At the PET-OMat-S (machine-learned potential) level, a (101) slab of tetragonal Ag4 Ca5 Pd1 (space group P4/mmm, no. 123) (slab thickness = 14.1 Å) shows a surface energy per unit area of 0.65 J/m^2.
At the TM level, the neutral V_Cu defect (8-fold site) in hexagonal Cu5 Mg1 (space group P6/mmm, no. 191) (36-atom cell, Cu-rich growth conditions) (remark: doubtful: it includes the strain energy of another functional's geometry) shows a formation enthalpy of 1.13 eV.
At the HSE06 level, a thin (100)-oriented layer of Ag1 As1 F1 La1 (ca. 8 Å thick, in the ordered crystal's own setting) shows a CBM depth below vacuum of 3.54 eV.
According to LDA, a (101) slab of tetragonal Ag2 Hg1 I4 (space group I-42m, no. 121) (slab thickness = 17.0 Å) has an ionization potential (IP) of 6.03 eV.
At the r2SCAN+D3(BJ) level, a (10-10) slab of hexagonal Al3 As2 P1 (space group P63mc, no. 186) (slab thickness = 3.4 Å) shows a CBM depth below vacuum of 2.97 eV.
According to PBEsol, a (10-11) slab of trigonal F6 Li2 Nb1 (space group P-31m, no. 162) (slab thickness = 12.5 Å) has an electronic density of states near the Fermi level (within about 0.2 eV) of 1.348 states/eV per atom.
At the PBEsol level, the (101) surface of La3Ta2N6 (space group I4/mmm) (7.9 Å film) shows a theoretical E_g of 0.00 eV.
According to PET-MAD-S 1.6+D3(BJ) (machine-learned potential), orthorhombic Br1 I1 (space group Cmcm, no. 63) has a shear modulus (VRH average) of 5.81 GPa, an E_Hill of 14.73 GPa and a ν_VRH of 0.269.
According to PBEsol, monoclinic N5 Nb3 Ti2 (space group C2/m, no. 12) has a θ_D^el of 732.9 K.
At the PBEsol level, LaPtAuSi2 (space group P4/nmm) shows a K_0 of 143 GPa.
At the TM level, the Bi_Te defect (4-fold site) in triclinic Ca2 Cl2 Ni1 O10 Te4 (space group P-1, no. 2) (1 of 8 replaced) (remark: doubtful: it includes the strain energy of another functional's geometry) shows a substitution energy E_sub of 0.41 eV.
At the r2SCAN+SOC level, a (110) slab of cubic Ru1 Ti3 (space group Fm-3m, no. 225) (slab thickness = 4.4 Å) shows a work function of 4.06 eV.
At the HSE06 level, orthorhombic Cu1 Ni1 S3 Sb1 (space group P212121, no. 19) shows a theoretical minimum direct energy gap of 1.696 eV.
At the PBEsol level, monoclinic C1 O8 Si3 (space group C2, no. 5) shows an enthalpy of formation of -2.34 eV atom⁻¹.
At the PBEsol level, a (10-11) slab of rhombohedral Ag1 Pd2 Y4 (space group R-3m, no. 166) (slab thickness = 4.2 Å) shows a surface energy per unit area of 1.08 J/m^2.
At the LDA level, a (100) slab of monoclinic Au1 Cl2 K1 (space group C2/m, no. 12) (slab thickness = 12.2 Å) (remark: doubtful: it includes the strain energy of another functional's geometry) shows a surface energy per unit area of 0.14 J/m^2.
According to PBEsol, the (100) surface of RbCuO2 (space group Cmcm) (9.7 Å film) has a CBM depth below vacuum of 2.99 eV.
At the LDA level, tetragonal Au1 Cu5 Pt2 (space group I4/mmm, no. 139) shows an electronic density of states near the Fermi level (within about 0.4 eV) of 0.424 states/eV per atom.
According to PET-OMat-S (machine-learned potential), the In_Au defect (site 1 of 3) in orthorhombic Au4 Ba2 Sb1 Sn3 (space group C222, no. 21) (1 of 12 replaced) has a substitution energy E_sub of 0.41 eV.
At the HSE06 level, a (11-20) slab of rhombohedral Mg2 Rh1 Sr1 (space group R3m, no. 160) (slab thickness = 4.6 Å) (remark: doubtful) shows a work function of 3.10 eV.
According to PBEsol+SOC, MnAl (space group Pm-3m) (remark: doubtful: the result may owe much to the strain of another method's geometry) has a highest spin moment of any atom of 2.055 Bohr magnetons. Measurements on MnAl (τ, P4/mmm) find an ordered moment of 1.94 μB (for Mn).
At the SevenNet-l3i5 (machine-learned potential) level, CrNi5 (space group P4/mmm) shows a shear modulus (VRH average) of 79.38 GPa, an E_Hill of 212.6 GPa, an elastic stiffness c11 of 361.1 GPa, an elastic stiffness c12 of 114.2 GPa, an elastic stiffness c13 of 184.8 GPa and an elastic stiffness c33 of 289.5 GPa.
At the r2SCAN+rVV10 level, the Ga_Sb defect in trigonal Ge2 Pd6 Sb1 (space group P31m, no. 157) (1 of 6 replaced) (remark: doubtful) shows a substitution energy E_sub of -1.00 eV.
At the HSE06 level, the (010) surface of Ga5AlP4As2 (space group Cm) (17.5 Å film) shows a mean nearest-neighbour distance of 2.369 Å, a vertical distance between the film's topmost and bottommost nuclei of 16.28 Å and a minimum interatomic distance of 2.323 Å.
According to MACE-MPA-0 (machine-learned potential), orthorhombic Al1 Ti1 (space group Pmma, no. 51) has an atomic volume of 16.4 Å³ per atom.
At the r2SCAN level, a (100) slab of orthorhombic Mn1 Sb1 Ti1 (space group Pnma, no. 62) (slab thickness = 13.4 Å) (remark: doubtful) shows an electronic density of states near the Fermi level (within about 0.2 eV) of 0.475 states/eV per atom, a spin polarization near the Fermi level of -57.31 % and a highest spin moment of any atom of 3.564 Bohr magnetons.
According to r2SCAN+D3(BJ)-ATM, Ni3Ti-type TiPt3 (remark: doubtful: the average over energy may be far from the value at the Fermi level itself, and can even change the other way) has an electronic density of states near the Fermi level (within about 0.4 eV) of 0.501 states/eV per atom.
At the HSE06 level, L21 TiRu2Ge (remark: doubtful: it includes the strain energy of another functional's geometry) shows an enthalpy of formation of -0.99 eV atom⁻¹.
According to r2SCAN, Yb2H2BrCl (space group P4mm) has a shear modulus (VRH average) of 21.64 GPa, an E_Hill of 52.24 GPa, a mixing energy relative to YbHCl and YbHBr in the P4/nmm structure of 5.370 meV atom⁻¹, a ν_VRH of 0.207, a polycrystalline longitudinal sound velocity of 2.857 km s⁻¹ and a polycrystalline transverse sound velocity of 1.736 km s⁻¹.
At the PBEsol level, rhombohedral Cs1 La1 Te2 (space group R-3m, no. 166) shows a theoretical E_g of 1.53 eV.
According to HSE06, the As_Si defect in tetragonal Hf1 Ni2 Si2 (space group I4/mmm, no. 139) (1 of 18 replaced) has an electronic density of states near the Fermi level (within about 0.4 eV) of 0.326 states/eV per atom.
At the OFR2 level, a neutral Ga vacancy in SrMg2AuGa (space group I4mm) (25-atom cell) shows an electronic density of states near the Fermi level (within about 0.4 eV) of 0.527 states/eV per atom.